Calculated properties

Task: estimate the DFT (r2SCAN) result for a vanadium-on-Ga substitution in gallium phosphide.
Answer: nearest-neighbour V–P distance, charge state 0 2.37 angstrom, Δr(V) from the lattice site, q = 0 0.06 angstrom, nearest-neighbour V–P distance, charge state -1 2.38 angstrom and Δr(V) from the lattice site, q = -1 0.09 angstrom